Calculated properties

Within HSE06 + SOC, conduction-band electrons in zinc beryllium sulfide ZnBeS2 (Cm) is found to have a maximum power factor divided by relaxation time at 300 K of 9.0 ×10¹⁰ W/(m K² s), a maximum power factor divided by relaxation time at 600 K of 26 ×10¹⁰ W/(m K² s) and a maximum power factor divided by relaxation time at 900 K of 46 ×10¹⁰ W/(m K² s).
Conduction-band electrons in scotlandite (PbSO3) was studied in HSE06 + SOC, where its peak thermoelectric power factor per relaxation time at 300 K for a thermopower magnitude of 100 μV/K or more equals 11 ×10¹⁰ W/(m K² s).
Within r2SCAN + SOC, electrons in Ge4Te3Se (R3m) (remark: The undoped crystal's own electrons and holes change the coefficient by 10 μV/K or more up to 10¹⁸ per cm³ at 300 K, up to 10¹⁹ at 600 K and up to 10²⁰ at 900 K, and the second set's often at heavier doping and lower temperature too. Those values, of which some even have their sign reversed, hang on the gap, and on giving electrons and holes the same relaxation time. r2SCAN usually makes a gap too narrow. HSE06 gives these bands a gap of 0.42 eV) is found to have a peak thermoelectric power factor per relaxation time at 300 K for a thermopower magnitude of 100 μV/K or more of 4.6 ×10¹⁰ W/(m K² s) and a peak thermoelectric power factor per relaxation time at 600 K for a thermopower magnitude of 100 μV/K or more of 13 ×10¹⁰ W/(m K² s).
Within r2SCAN + SOC, positive charge carriers (holes) in vanadium oxide V2O5 (P21/c) (remark: The holes are so heavy that they may hop rather than move in bands, which the calculation assumes) is found to have a maximum power factor divided by relaxation time at 300 K of 18 ×10¹⁰ W/(m K² s), a maximum power factor divided by relaxation time at 600 K of 23 ×10¹⁰ W/(m K² s) and a maximum power factor divided by relaxation time at 900 K of 22 ×10¹⁰ W/(m K² s).
Positive charge carriers (holes) in O14 P2 Pb3 Te1 Zn3 (P321) was studied in r2SCAN + SOC (remark: The holes are so heavy that they may hop rather than move in bands, which the calculation assumes), where its maximum power factor divided by relaxation time at 300 K equals 9.3 ×10¹⁰ W/(m K² s), its maximum power factor divided by relaxation time at 600 K equals 11 ×10¹⁰ W/(m K² s) and its maximum power factor divided by relaxation time at 900 K equals 11 ×10¹⁰ W/(m K² s).
Within HSE06, conduction-band electrons in matlockite-type NdOCl is found to have a maximum power factor divided by relaxation time at 300 K of 3.0 ×10¹⁰ W/(m K² s), a maximum power factor divided by relaxation time at 600 K of 21 ×10¹⁰ W/(m K² s) and a maximum power factor divided by relaxation time at 900 K of 45 ×10¹⁰ W/(m K² s).
Within HSE06 + SOC, positive charge carriers (holes) in calcium niobium oxide Ca2Nb2O7 (Cmc21) is found to have a maximum power factor divided by relaxation time at 300 K of 11 ×10¹⁰ W/(m K² s), a maximum power factor divided by relaxation time at 600 K of 18 ×10¹⁰ W/(m K² s) and a maximum power factor divided by relaxation time at 900 K of 23 ×10¹⁰ W/(m K² s).
Conduction-band electrons in indium aluminum nitride InAl7N8 (Cm) was studied in HSE06 + SOC, where its maximum power factor divided by relaxation time at 300 K equals 2.2 ×10¹⁰ W/(m K² s), its maximum power factor divided by relaxation time at 600 K equals 6.1 ×10¹⁰ W/(m K² s) and its maximum power factor divided by relaxation time at 900 K equals 11 ×10¹⁰ W/(m K² s).